Simulation summary

* ordered Hf0.5Zr0.5O2 (Pc, No. 7), complex of zirconium-site lanthanum and hafnium-site tungsten, polar orthorhombic phase, Hf and Zr in alternate (001) planes, charge -1, spin 1, about C1 symmetry, nucleus: O with 1 W at 2.06 Å, 1 Hf at 2.15 Å and 1 Zr at 2.17 Å, 2.06 Å from the atom with the most spin: DD-PBE0 on HSE06 geometries isotropic hyperfine interaction with the oxygen-17 nucleus 2.11 MHz, electron–nuclear dipolar coupling constant T for ¹⁷O (A∥ = A_iso + 2T) 2.23 MHz, nuclear quadrupole coupling constant of ¹⁷O 2.81 MHz, net unpaired spin inside the atomic Voronoi polyhedron 0.071 electrons
* monoclinic hafnium oxide, complex of hafnium-site yttrium and hafnium-site yttrium, charge -1, spin 1/2, about C1 symmetry, nucleus: O with 2 Hf at 1.99 to 2.12 Å and 1 Y at 2.17 Å, 2.9 Å from the atom with the most spin: PBEsol on HSE06 geometries (remark: a lower, rearranged state exists) isotropic hyperfine interaction with the oxygen-17 nucleus -4.77 MHz, electron–nuclear dipolar coupling constant T for ¹⁷O (A∥ = A_iso + 2T) -8.13 MHz, nuclear quadrupole coupling constant of ¹⁷O -1.27 MHz, net unpaired spin inside the atomic Voronoi polyhedron 0.052 electrons
* MgO (Fm-3m), Cd on Mg's site, charge +1, spin 1/2, about D2h symmetry, nucleus: O with 5 Mg at 2.03 to 2.12 Å and 1 Cd at 2.22 Å, 3.08 Å from the atom with the most spin, mean of 2 alike: PBEsol on HSE06 geometries isotropic hyperfine interaction with the oxygen-17 nucleus 2.50 MHz, electron–nuclear dipolar coupling constant T for ¹⁷O (A∥ = A_iso + 2T) -1.06 MHz, nuclear quadrupole coupling constant of ¹⁷O -0.92 MHz, net unpaired spin inside the atomic Voronoi polyhedron 0.004 electrons
* α-Al2O3 (R-3c), Os on Al's site, charge 0, spin 1/2, about C3 symmetry, nucleus: O with 3 Al at 1.82 to 1.96 Å and 1 Os at 2.02 Å, 2.02 Å from the atom with the most spin, mean of 3 alike: DFT-HSE06 isotropic hyperfine interaction with the oxygen-17 nucleus -2.56 MHz, electron–nuclear dipolar coupling constant T for ¹⁷O (A∥ = A_iso + 2T) -5.25 MHz, nuclear quadrupole coupling constant of ¹⁷O -3.19 MHz, EFG asymmetry parameter η 0.80, net unpaired spin inside the atomic Voronoi polyhedron 0.034 electrons, local p-channel spin population (PAW-sphere projection) 0.015 electrons
* hafnium silicate (HfSiO4) (I41/amd, No. 141), complex of silicon-site boron and silicon on the hafnium site, charge 0, spin 1/2, about C1 symmetry, nucleus: O with 1 Si at 1.68 Å and 1 Hf at 2.49 Å, with the most spin: DD-PBE0 on HSE06 geometries (remark: a lower, rearranged state exists) isotropic hyperfine interaction with the oxygen-17 nucleus -60.1 MHz, electron–nuclear dipolar coupling constant T for ¹⁷O (A∥ = A_iso + 2T) -116 MHz, net unpaired spin inside the atomic Voronoi polyhedron 0.729 electrons
* rutile GeO2 (P42/mnm), Cu on Ge's site, charge +1, spin 2, about C2v symmetry, nucleus: O with 3 Ge at 1.87 to 1.90 Å, 4.34 Å from the atom with the most spin, mean of 2 alike: r²SCAN on HSE06 geometries (remark: not a gapped ground state in this method; in a test radical the isotropic part was over 25% off the all-electron value) isotropic hyperfine interaction with the oxygen-17 nucleus -2.39 MHz, electron–nuclear dipolar coupling constant T for ¹⁷O (A∥ = A_iso + 2T) -0.76 MHz
* hexagonal La2O3 (P-3m1), N on O's site next to a vacancy of La, charge -3, spin 1/2, on the O site with 6 La at a mean 2.73 Å, about C1 symmetry, nucleus: O with 3 La at 2.28 to 2.31 Å, 3.44 Å from the atom with the most spin, mean of 2 alike: PBEsol on HSE06 geometries isotropic hyperfine interaction with the oxygen-17 nucleus -1.77 MHz, electron–nuclear dipolar coupling constant T for ¹⁷O (A∥ = A_iso + 2T) -2.10 MHz, net unpaired spin inside the atomic Voronoi polyhedron 0.015 electrons
* monoclinic zirconia (P21/c, No. 14), complex of zirconium-site lanthanum and an oxygen monovacancy, charge -2, spin 1/2, on the O site with 3 Zr at a mean 2.09 Å, about C1 symmetry, nucleus: O with 4 Zr at 2.11 to 2.46 Å, 2.46 Å from the atom with the most spin: r²SCAN on HSE06 geometries (remark: in a test radical the isotropic part was over 25% off the all-electron value) isotropic hyperfine interaction with the oxygen-17 nucleus -7.16 MHz, electron–nuclear dipolar coupling constant T for ¹⁷O (A∥ = A_iso + 2T) -1.08 MHz
* bixbyite In2O3 (Ia-3), Cd on In's site, charge +1, spin 1, on the In site with 6 O at a mean 2.19 Å, about C2 symmetry, nucleus: O with 1 Cd at 2.15 Å and 3 In at 2.18 to 2.21 Å, 2.84 Å from the atom with the most spin, mean of 2 alike: PBEsol on HSE06 geometries (remark: a lower, rearranged state exists) isotropic hyperfine interaction with the oxygen-17 nucleus -5.26 MHz, electron–nuclear dipolar coupling constant T for ¹⁷O (A∥ = A_iso + 2T) -11.2 MHz, nuclear quadrupole coupling constant of ¹⁷O -2.85 MHz, net unpaired spin inside the atomic Voronoi polyhedron 0.143 electrons
* anatase TiO2 (I41/amd), Cr on Ti's site, charge +2, spin 1, about Cs symmetry, nucleus: O with 1 Cr at 1.62 Å and 2 Ti at 2.18 to 2.30 Å, 1.62 Å from the atom with the most spin: DFT-HSE06 (remark: a lower, rearranged state exists; the ground state is unsure) isotropic hyperfine interaction with the oxygen-17 nucleus 7.54 MHz, electron–nuclear dipolar coupling constant T for ¹⁷O (A∥ = A_iso + 2T) 4.84 MHz, nuclear quadrupole coupling constant of ¹⁷O 1.42 MHz, EFG asymmetry parameter η 0.66, net unpaired spin inside the atomic Voronoi polyhedron -0.154 electrons, l = 0 projected spin population in the atom's PAW sphere -0.003 electrons
* low quartz (silica), complex of silicon-site hafnium and copper at an interstitial site, charge 0, spin 1/2, about C1 symmetry, nucleus: O with 1 Si at 1.59 Å and 1 Hf at 1.93 Å, 4.04 Å from the atom with the most spin: DFT-HSE06 (remark: this charge is never the stable one) isotropic hyperfine interaction with the oxygen-17 nucleus -16.9 MHz, electron–nuclear dipolar coupling constant T for ¹⁷O (A∥ = A_iso + 2T) -0.91 MHz, nuclear quadrupole coupling constant of ¹⁷O -2.82 MHz, EFG asymmetry parameter η 0.21, net unpaired spin inside the atomic Voronoi polyhedron 0.008 electrons, l = 0 projected spin population in the atom's PAW sphere 0.002 electrons
* beta-gallium oxide, gallium-site bismuth, charge +1, spin 1/2, on the Ga site with 6 O at a mean 2.00 Å, about Cs symmetry, nucleus: O with 3 Ga at 1.89 to 2.13 Å and 1 Bi at 2.20 Å, 2.2 Å from the atom with the most spin: DD-PBE0 on HSE06 geometries isotropic hyperfine interaction with the oxygen-17 nucleus -46.4 MHz, electron–nuclear dipolar coupling constant T for ¹⁷O (A∥ = A_iso + 2T) -17.7 MHz, net unpaired spin inside the atomic Voronoi polyhedron 0.101 electrons
* rutile tin dioxide, tin-site rhodium, charge +1, spin 1, about D2h symmetry, nucleus: O with 1 Rh at 1.95 Å and 2 Sn at 2.14 Å, 1.95 Å from the atom with the most spin, mean of 2 alike: DFT-HSE06 isotropic hyperfine interaction with the oxygen-17 nucleus -5.09 MHz, electron–nuclear dipolar coupling constant T for ¹⁷O (A∥ = A_iso + 2T) -9.06 MHz, net unpaired spin inside the atomic Voronoi polyhedron 0.142 electrons, l = 0 projected spin population in the atom's PAW sphere 0.002 electrons, local p-channel spin population (PAW-sphere projection) 0.113 electrons